Q: What does DFT (r2SCAN) give for the V_W–P complex in tungsten carbide (WC) in P-6m2 (remark: not checked against measurements; the small cell strains the interstitial, raising its energy)?
A: The log10 of the vacancies per host atom needed to trap half of the P (100 °C) is -91.9, the log10 of the vacancies per host atom needed to trap half of the P (400 °C) is -51.3 and the log10 of the vacancies per host atom needed to trap half of the P (800 °C) is -32.4.